RPBE//rev-vdW-DF2 run on reaction 2 Ni(acac)2(g) + 14 Al(CH3)2Cl(g) + 13/2 H2(g) → Ni2Al3(s) + 4 Al(acac)(CH3)2(g) + 7 Al(CH3)Cl2(g) + 13 CH4(g), acac: acetylacetonate (remark: this method missed its lab check, putting depositions too far uphill) finished: reaction energy (electronic) = -18.98 eV, reaction free energy at 200 °C with each gas at 1 bar = -16.99 eV, reaction free energy at 300 °C with each gas at 1 bar = -16.79 eV, reaction free energy at 400 °C with each gas at 1 bar = -16.58 eV
r²SCAN+rVV10//rev-vdW-DF2 run on reaction 1/2 [ScBr3]2(g) + 15/2 SiH2I2(g) → ScSi(s) + 5 SiHI3(g) + 3/2 SiBr2(g) + 5 H2(g) (remark: this method missed its lab check, putting depositions too far uphill) finished: reaction energy (electronic) = 3.80 eV, reaction free energy at 200 °C with each gas at 1 bar = 1.92 eV, reaction free energy at 300 °C with each gas at 1 bar = 1.58 eV, reaction free energy at 400 °C with each gas at 1 bar = 1.22 eV
r²SCAN+rVV10//rev-vdW-DF2 run on net deposition reaction HfF4 (g) + 3 SiH3N(CH3)2 (g) -> HfSi (s) + 3 CH3NCH2 (g) + 2 SiF2 (g) + 6 H2 (g) (remark: this method missed its lab check, putting depositions too far uphill) finished: reaction energy (electronic) = 7.86 eV, reaction free energy at 200 °C with each gas at 1 bar = 2.85 eV, reaction free energy at 300 °C with each gas at 1 bar = 1.97 eV, reaction free energy at 400 °C with each gas at 1 bar = 1.08 eV
RPBE//rev-vdW-DF2 run on TiCl4(g) + 6 SiH2I2(g) → TiSi2(s) + 4 SiClI3(g) + 6 H2(g) (remark: this method missed its lab check, putting depositions too far uphill) finished: reaction energy (electronic) = 0.86 eV, reaction free energy at 200 °C with each gas at 1 bar = -0.33 eV, reaction free energy at 300 °C with each gas at 1 bar = -0.54 eV, reaction free energy at 400 °C with each gas at 1 bar = -0.77 eV
rev-vdW-DF2 run on the reaction Rh(acac)(CO)2(g) → Rh(s) + CH2C(OH)CHCO(g) + 1/2 C2H2(g) + 2 CO(g) + H2(g), acac: acetylacetonate (remark: this method missed its lab check, putting depositions too far uphill) finished: reaction energy (electronic) = 5.05 eV, reaction free energy at 200 °C with each gas at 1 bar = 2.16 eV, reaction free energy at 300 °C with each gas at 1 bar = 1.65 eV, reaction free energy at 400 °C with each gas at 1 bar = 1.14 eV
r²SCAN+rVV10//rev-vdW-DF2 run on net deposition reaction Ni(PF3)4 (g) + 2 SiH3N(CH3)2 (g) -> NiSi2 (s) + 2 HN(CH3)2 (g) + 4 PF3 (g) + 2 H2 (g) (remark: this method missed its lab check, putting depositions too far uphill) finished: reaction energy (electronic) = 1.73 eV, reaction free energy at 200 °C with each gas at 1 bar = -1.79 eV, reaction free energy at 300 °C with each gas at 1 bar = -2.47 eV, reaction free energy at 400 °C with each gas at 1 bar = -3.15 eV
rev-vdW-DF2 run on reaction 5 Mo((CH3)3CN)2(N(CH3)2)2(g) + 3 SiHCl3(g) → Mo5Si3(s) + 15/2 CH3C(CH2)CH3(g) + 10 CH3NCH2(g) + 10 HCN(g) + 12 H2(g) + 9 HCl(g) (remark: this method missed its lab check, putting depositions too far uphill) finished: reaction energy (electronic) = 38.88 eV, reaction free energy at 200 °C with each gas at 1 bar = 5.35 eV, reaction free energy at 300 °C with each gas at 1 bar = -0.56 eV, reaction free energy at 400 °C with each gas at 1 bar = -6.49 eV
optB88-vdW//rev-vdW-DF2 run on reaction Ti(CH3)2Cp2(g) + NH3(g) → TiN(s) + 2 CpH(g) + CH3(g) + CH4(g) (remark: this method missed its lab check, putting depositions too far uphill) finished: reaction energy (electronic) = -0.01 eV, reaction free energy at 200 °C with each gas at 1 bar = -1.68 eV, reaction free energy at 300 °C with each gas at 1 bar = -1.97 eV, reaction free energy at 400 °C with each gas at 1 bar = -2.26 eV